DFT results

With rSCAN, we obtain for triclinic AcAg2BSeS3 (P1) (remark: doubtful: it includes the strain energy of another functional's geometry) an E_mix (ref. AcAg2BS4 and AcAg2BSe4, both I222) of 3.903 meV/atom.